Within r2SCAN + Boltzmann transport with a constant mean free path, B2 CuY (cell and coordinates from the r²SCAN meta-GGA) (remark: this method missed its lab check) is found to have a normal Hall coefficient at 295 K (low field, negative for n-type conduction) of 1.19 ×10⁻¹⁰ m³/C. cubic ZnCu₂Zr₃ in Fd3̄m (cell and coordinates from the r²SCAN meta-GGA) was studied in LAK + Boltzmann transport with a constant mean free path (remark: the same calculation in r2SCAN missed its lab check), where its normal Hall coefficient at 295 K (low field, negative for n-type conduction) equals -1.19 ×10⁻¹⁰ m³/C. B2 TlMg (cell and coordinates from the r²SCAN meta-GGA) was studied in LAK + Boltzmann transport with a constant relaxation time (remark: the same calculation in r2SCAN missed its lab check on Hall coefficients for a constant mean free path), where its normal Hall coefficient at 295 K (low field, negative for n-type conduction) equals -0.569 ×10⁻¹⁰ m³/C. Within r2SCAN + SOC + Boltzmann transport with a constant relaxation time, CsCl-type InLa in Pm3̄m (cell and coordinates from the r²SCAN meta-GGA) (remark: the same calculation in r2SCAN missed its lab check on Hall coefficients for a constant mean free path; the lattice has imaginary phonons at 295 K in one or more functionals; the mean Hall coefficient's sign depends on the scattering that is assumed) is found to have a normal Hall coefficient at 295 K (low field, negative for n-type conduction) of -11.9 ×10⁻¹⁰ m³/C. Within PBEsol + Boltzmann transport with a constant mean free path, tetragonal CdHg₂ in I4/mmm (cell and coordinates from the r²SCAN meta-GGA) (remark: the same calculation in r2SCAN missed its lab check; the lattice has imaginary phonons at 295 K in one or more functionals; the mean Hall coefficient's sign depends on the scattering that is assumed) is found to have an ordinary RH at 295 K (H ∥ a, low-field limit, negative if electron-like) of 0.442 ×10⁻¹⁰ m³/C, an ordinary weak-field Hall coefficient at 295 K with the field along the c axis (negative for electron-like carriers) of 0.259 ×10⁻¹⁰ m³/C and a 295 K ordinary Hall coeff. (low field, avg. over directions, − for electrons, + for holes) of 0.381 ×10⁻¹⁰ m³/C. Within LAK + Boltzmann transport with a constant relaxation time, Ni2ZnGe in Fm-3m (r2SCAN structure) (remark: the same calculation in r2SCAN missed its lab check on Hall coefficients for a constant mean free path) is found to have a normal Hall coefficient at 295 K (low field, negative for n-type conduction) of 0.556 ×10⁻¹⁰ m³/C. Within PBEsol + Boltzmann transport with electron-phonon scattering, cubic lutetium dihydride (remark: the same calculation in r2SCAN missed its lab check on Hall coefficients for a constant mean free path) is found to have a normal Hall coefficient at 295 K (low field, negative for n-type conduction) of 0.120 ×10⁻¹⁰ m³/C and a phonon-limited Hall mobility μH at 295 K of 1.0 cm²/Vs. Within r2SCAN + Boltzmann transport with a constant mean free path, Au3Cd5 in I4/mcm (r2SCAN structure) (remark: this method missed its lab check) is found to have an ordinary RH at 295 K (H ∥ a, low-field limit, negative if electron-like) of -4.02 ×10⁻¹⁰ m³/C, an ordinary weak-field Hall coefficient at 295 K with the field along the c axis (negative for electron-like carriers) of -8.73 ×10⁻¹⁰ m³/C and a 295 K ordinary Hall coeff. (low field, avg. over directions, − for electrons, + for holes) of -5.59 ×10⁻¹⁰ m³/C. Within r2SCAN + SOC + Boltzmann transport with a constant mean free path, cubic La₄Sb₃ in I4̄3d (cell and coordinates from the r²SCAN meta-GGA) (remark: the same calculation in r2SCAN missed its lab check; without dispersion, so weakly bound layers or chains may lie too far apart; the mean Hall coefficient's sign depends on the scattering that is assumed) is found to have a normal Hall coefficient at 295 K (low field, negative for n-type conduction) of -1.97 ×10⁻¹⁰ m³/C. tetragonal Au₂Sc in I4/mmm (cell and coordinates from the r²SCAN meta-GGA) was studied in HSE06 + Boltzmann transport with a constant relaxation time (remark: the same calculation in r2SCAN missed its lab check on Hall coefficients for a constant mean free path; the mean Hall coefficient's sign depends on the scattering that is assumed), where its ordinary RH at 295 K (H ∥ a, low-field limit, negative if electron-like) equals -4.36 ×10⁻¹⁰ m³/C, its ordinary weak-field Hall coefficient at 295 K with the field along the c axis (negative for electron-like carriers) equals 1.57 ×10⁻¹⁰ m³/C and its 295 K ordinary Hall coeff. (low field, avg. over directions, − for electrons, + for holes) equals -2.38 ×10⁻¹⁰ m³/C. Ti2Sn3 in Cmce (r2SCAN structure, axes a < c < b) was studied in LAK + Boltzmann transport with a constant mean free path (remark: the same calculation in r2SCAN missed its lab check; the mean Hall coefficient's sign depends on the scattering that is assumed; so anisotropic that a polycrystal's value can lie far from the mean), where its ordinary RH at 295 K (H ∥ a, low-field limit, negative if electron-like) equals 10.5 ×10⁻¹⁰ m³/C, its ordinary Hall coefficient R0 at 295 K in a weak field parallel to b (negative for electron-like carriers) equals 6.47 ×10⁻¹⁰ m³/C, its ordinary weak-field Hall coefficient at 295 K with the field along the c axis (negative for electron-like carriers) equals -4.75 ×10⁻¹⁰ m³/C and its 295 K ordinary Hall coeff. (low field, avg. over directions, − for electrons, + for holes) equals 4.08 ×10⁻¹⁰ m³/C. Ta2Se in P4/nmm (r2SCAN structure) was studied in LAK + Boltzmann transport with a constant relaxation time (remark: the same calculation in r2SCAN missed its lab check on Hall coefficients for a constant mean free path; without dispersion, so weakly bound layers or chains may lie too far apart; the mean Hall coefficient's sign depends on the scattering that is assumed; so anisotropic that a polycrystal's value can lie far from the mean), where its ordinary RH at 295 K (H ∥ a, low-field limit, negative if electron-like) equals 0.462 ×10⁻¹⁰ m³/C, its ordinary weak-field Hall coefficient at 295 K with the field along the c axis (negative for electron-like carriers) equals 4.89 ×10⁻¹⁰ m³/C and its 295 K ordinary Hall coeff. (low field, avg. over directions, − for electrons, + for holes) equals 1.94 ×10⁻¹⁰ m³/C. orthorhombic InPtCa in Pnma (geometry optimized at the r²SCAN level, axis convention b < a < c) was studied in LAK + Boltzmann transport with a constant mean free path (remark: the same calculation in r2SCAN missed its lab check; so anisotropic that a polycrystal's value can lie far from the mean), where its ordinary RH at 295 K (H ∥ a, low-field limit, negative if electron-like) equals 2.92 ×10⁻¹⁰ m³/C, its ordinary Hall coefficient R0 at 295 K in a weak field parallel to b (negative for electron-like carriers) equals -3.02 ×10⁻¹⁰ m³/C, its ordinary weak-field Hall coefficient at 295 K with the field along the c axis (negative for electron-like carriers) equals 2.51 ×10⁻¹⁰ m³/C and its 295 K ordinary Hall coeff. (low field, avg. over directions, − for electrons, + for holes) equals 0.803 ×10⁻¹⁰ m³/C. hexagonal Re₂Lu in P6₃/mmc (cell and coordinates from the r²SCAN meta-GGA) was studied in LAK + Boltzmann transport with a constant mean free path (remark: the same calculation in r2SCAN missed its lab check; the mean Hall coefficient's sign depends on the scattering that is assumed), where its ordinary RH at 295 K (H ∥ a, low-field limit, negative if electron-like) equals -1.87 ×10⁻¹⁰ m³/C, its ordinary weak-field Hall coefficient at 295 K with the field along the c axis (negative for electron-like carriers) equals 1.26 ×10⁻¹⁰ m³/C and its 295 K ordinary Hall coeff. (low field, avg. over directions, − for electrons, + for holes) equals -0.827 ×10⁻¹⁰ m³/C. Ta6Ga5 in P63/mmc (r2SCAN structure) was studied in r2SCAN + Boltzmann transport with a constant mean free path (remark: this method missed its lab check), where its ordinary RH at 295 K (H ∥ a, low-field limit, negative if electron-like) equals 6.83 ×10⁻¹⁰ m³/C, its ordinary weak-field Hall coefficient at 295 K with the field along the c axis (negative for electron-like carriers) equals 7.87 ×10⁻¹⁰ m³/C and its 295 K ordinary Hall coeff. (low field, avg. over directions, − for electrons, + for holes) equals 7.18 ×10⁻¹⁰ m³/C. rhombohedral Tl₂Pd₃S₂ in R3̄m (cell and coordinates from the r²SCAN meta-GGA) was studied in LAK + Boltzmann transport with a constant relaxation time (remark: the same calculation in r2SCAN missed its lab check on Hall coefficients for a constant mean free path; a component's sign depends on the scattering that is assumed), where its ordinary RH at 295 K (H ∥ a, low-field limit, negative if electron-like) equals -4.74 ×10⁻¹⁰ m³/C, its ordinary weak-field Hall coefficient at 295 K with the field along the c axis (negative for electron-like carriers) equals -0.210 ×10⁻¹⁰ m³/C and its 295 K ordinary Hall coeff. (low field, avg. over directions, − for electrons, + for holes) equals -3.23 ×10⁻¹⁰ m³/C. Within PBEsol + Boltzmann transport with a constant mean free path, monoclinic Ni₅Sb₂ in C2/m (r2SCAN-relaxed structure, b < c < a) (remark: the same calculation in r2SCAN missed its lab check; the mean Hall coefficient's sign depends on the scattering that is assumed) is found to have a 295 K ordinary Hall coeff. (low field, avg. over directions, − for electrons, + for holes) of -0.062 ×10⁻¹⁰ m³/C. Within LAK + Boltzmann transport with a constant relaxation time, orthorhombic PtZrGe in Pnma (geometry optimized at the r²SCAN level, axis convention b < a < c) (remark: the same calculation in r2SCAN missed its lab check on Hall coefficients for a constant mean free path; its Fermi surface is small, so slight doping could change this greatly) is found to have an ordinary RH at 295 K (H ∥ a, low-field limit, negative if electron-like) of -219 ×10⁻¹⁰ m³/C, an ordinary Hall coefficient R0 at 295 K in a weak field parallel to b (negative for electron-like carriers) of 43.5 ×10⁻¹⁰ m³/C, an ordinary weak-field Hall coefficient at 295 K with the field along the c axis (negative for electron-like carriers) of 113 ×10⁻¹⁰ m³/C and a 295 K ordinary Hall coeff. (low field, avg. over directions, − for electrons, + for holes) of -20.9 ×10⁻¹⁰ m³/C. cubic ZnCu₂Zr in Fm3̄m (cell and coordinates from the r²SCAN meta-GGA) was studied in PBEsol + Boltzmann transport with a constant relaxation time (remark: the same calculation in r2SCAN missed its lab check on Hall coefficients for a constant mean free path), where its normal Hall coefficient at 295 K (low field, negative for n-type conduction) equals 1.12 ×10⁻¹⁰ m³/C. Within PBEsol + Boltzmann transport with a constant relaxation time, orthorhombic RuYSi in Pnma (geometry optimized at the r²SCAN level, axis convention b < a < c) (remark: the same calculation in r2SCAN missed its lab check on Hall coefficients for a constant mean free path; so anisotropic that a polycrystal's value can lie far from the mean) is found to have an ordinary RH at 295 K (H ∥ a, low-field limit, negative if electron-like) of 1.07 ×10⁻¹⁰ m³/C, an ordinary Hall coefficient R0 at 295 K in a weak field parallel to b (negative for electron-like carriers) of 6.70 ×10⁻¹⁰ m³/C, an ordinary weak-field Hall coefficient at 295 K with the field along the c axis (negative for electron-like carriers) of 3.60 ×10⁻¹⁰ m³/C and a 295 K ordinary Hall coeff. (low field, avg. over directions, − for electrons, + for holes) of 3.79 ×10⁻¹⁰ m³/C. Within r2SCAN + Boltzmann transport with a constant relaxation time, W2NiB2 in Immm (r2SCAN structure, axes a < b < c) (remark: this method missed its lab check on Hall coefficients for a constant mean free path) is found to have an ordinary RH at 295 K (H ∥ a, low-field limit, negative if electron-like) of 9.40 ×10⁻¹⁰ m³/C, an ordinary Hall coefficient R0 at 295 K in a weak field parallel to b (negative for electron-like carriers) of -4.73 ×10⁻¹⁰ m³/C, an ordinary weak-field Hall coefficient at 295 K with the field along the c axis (negative for electron-like carriers) of 5.17 ×10⁻¹⁰ m³/C and a 295 K ordinary Hall coeff. (low field, avg. over directions, − for electrons, + for holes) of 3.28 ×10⁻¹⁰ m³/C. Within PBEsol + Boltzmann transport with a constant mean free path, hexagonal Ru₃LuB₂ in P6/mmm (cell and coordinates from the r²SCAN meta-GGA) (remark: the same calculation in r2SCAN missed its lab check) is found to have an ordinary RH at 295 K (H ∥ a, low-field limit, negative if electron-like) of 0.396 ×10⁻¹⁰ m³/C, an ordinary weak-field Hall coefficient at 295 K with the field along the c axis (negative for electron-like carriers) of 1.32 ×10⁻¹⁰ m³/C and a 295 K ordinary Hall coeff. (low field, avg. over directions, − for electrons, + for holes) of 0.703 ×10⁻¹⁰ m³/C. orthorhombic Ni₄Ca₄Ge₃ in Cmcm (r2SCAN-relaxed structure, a < b < c) was studied in HSE06 + Boltzmann transport with a constant relaxation time (remark: the same calculation in r2SCAN missed its lab check on Hall coefficients for a constant mean free path; so anisotropic that a polycrystal's value can lie far from the mean), where its ordinary RH at 295 K (H ∥ a, low-field limit, negative if electron-like) equals -21.8 ×10⁻¹⁰ m³/C, its ordinary Hall coefficient R0 at 295 K in a weak field parallel to b (negative for electron-like carriers) equals 2.59 ×10⁻¹⁰ m³/C, its ordinary weak-field Hall coefficient at 295 K with the field along the c axis (negative for electron-like carriers) equals -1.21 ×10⁻¹⁰ m³/C and its 295 K ordinary Hall coeff. (low field, avg. over directions, − for electrons, + for holes) equals -6.82 ×10⁻¹⁰ m³/C. tetragonal Cu₄TlS₃ in P4/mmm (cell and coordinates from the r²SCAN meta-GGA) was studied in r2SCAN + SOC + Boltzmann transport with a constant relaxation time (remark: the same calculation in r2SCAN missed its lab check on Hall coefficients for a constant mean free path; so anisotropic that a polycrystal's value can lie far from the mean), where its ordinary RH at 295 K (H ∥ a, low-field limit, negative if electron-like) equals 2.41 ×10⁻¹⁰ m³/C, its ordinary weak-field Hall coefficient at 295 K with the field along the c axis (negative for electron-like carriers) equals 4.66 ×10⁻¹⁰ m³/C and its 295 K ordinary Hall coeff. (low field, avg. over directions, − for electrons, + for holes) equals 3.16 ×10⁻¹⁰ m³/C. C15 Laves phase Pd₂Ba (cell and coordinates from the r²SCAN meta-GGA) was studied in HSE06 + Boltzmann transport with a constant mean free path (remark: the same calculation in r2SCAN missed its lab check; the mean Hall coefficient's sign depends on the scattering that is assumed), where its normal Hall coefficient at 295 K (low field, negative for n-type conduction) equals -36.9 ×10⁻¹⁰ m³/C. Within LAK + Boltzmann transport with a constant relaxation time, orthorhombic NiLuSi₂ in Cmcm (geometry optimized at the r²SCAN level, axis convention a < c < b) (remark: the same calculation in r2SCAN missed its lab check on Hall coefficients for a constant mean free path; a component's sign depends on the scattering that is assumed) is found to have an ordinary RH at 295 K (H ∥ a, low-field limit, negative if electron-like) of 3.06 ×10⁻¹⁰ m³/C, an ordinary Hall coefficient R0 at 295 K in a weak field parallel to b (negative for electron-like carriers) of -0.128 ×10⁻¹⁰ m³/C, an ordinary weak-field Hall coefficient at 295 K with the field along the c axis (negative for electron-like carriers) of 1.71 ×10⁻¹⁰ m³/C and a 295 K ordinary Hall coeff. (low field, avg. over directions, − for electrons, + for holes) of 1.55 ×10⁻¹⁰ m³/C. hexagonal Ga₂La in P6/mmm (cell and coordinates from the r²SCAN meta-GGA) was studied in LAK + Boltzmann transport with a constant relaxation time (remark: the same calculation in r2SCAN missed its lab check on Hall coefficients for a constant mean free path; the lattice has imaginary phonons at 295 K in one or more functionals; a component's sign depends on the scattering that is assumed), where its ordinary RH at 295 K (H ∥ a, low-field limit, negative if electron-like) equals 3.01 ×10⁻¹⁰ m³/C, its ordinary weak-field Hall coefficient at 295 K with the field along the c axis (negative for electron-like carriers) equals 2.74 ×10⁻¹⁰ m³/C and its 295 K ordinary Hall coeff. (low field, avg. over directions, − for electrons, + for holes) equals 2.92 ×10⁻¹⁰ m³/C. LuCoGa5 in P4/mmm (r2SCAN structure) was studied in LAK + Boltzmann transport with a constant relaxation time (remark: the same calculation in r2SCAN missed its lab check on Hall coefficients for a constant mean free path; the mean Hall coefficient's sign depends on the scattering that is assumed), where its ordinary RH at 295 K (H ∥ a, low-field limit, negative if electron-like) equals 1.30 ×10⁻¹⁰ m³/C, its ordinary weak-field Hall coefficient at 295 K with the field along the c axis (negative for electron-like carriers) equals -2.52 ×10⁻¹⁰ m³/C and its 295 K ordinary Hall coeff. (low field, avg. over directions, − for electrons, + for holes) equals 0.028 ×10⁻¹⁰ m³/C. L12 Ga₃Lu (cell and coordinates from the r²SCAN meta-GGA) was studied in r2SCAN + Boltzmann transport with a constant relaxation time (remark: this method missed its lab check on Hall coefficients for a constant mean free path), where its normal Hall coefficient at 295 K (low field, negative for n-type conduction) equals -2.48 ×10⁻¹⁰ m³/C. BaPt2Cd4 in P42/mnm (r2SCAN structure) was studied in r2SCAN + Boltzmann transport with a constant relaxation time (remark: this method missed its lab check on Hall coefficients for a constant mean free path), where its ordinary RH at 295 K (H ∥ a, low-field limit, negative if electron-like) equals 1.88 ×10⁻¹⁰ m³/C, its ordinary weak-field Hall coefficient at 295 K with the field along the c axis (negative for electron-like carriers) equals 4.15 ×10⁻¹⁰ m³/C and its 295 K ordinary Hall coeff. (low field, avg. over directions, − for electrons, + for holes) equals 2.63 ×10⁻¹⁰ m³/C. Within r2SCAN + SOC + Boltzmann transport with a constant relaxation time, monoclinic Pb₃Pd₅ in C2/c (r2SCAN-optimized geometry, lattice parameters a > b > c) (remark: the same calculation in r2SCAN missed its lab check on Hall coefficients for a constant mean free path) is found to have a 295 K ordinary Hall coeff. (low field, avg. over directions, − for electrons, + for holes) of 0.966 ×10⁻¹⁰ m³/C. Within r2SCAN + Boltzmann transport with a constant mean free path, hexagonal PbCaLi in P6̄m2 (cell and coordinates from the r²SCAN meta-GGA) (remark: this method missed its lab check) is found to have an ordinary RH at 295 K (H ∥ a, low-field limit, negative if electron-like) of 14.3 ×10⁻¹⁰ m³/C, an ordinary weak-field Hall coefficient at 295 K with the field along the c axis (negative for electron-like carriers) of 15.8 ×10⁻¹⁰ m³/C and a 295 K ordinary Hall coeff. (low field, avg. over directions, − for electrons, + for holes) of 14.8 ×10⁻¹⁰ m³/C.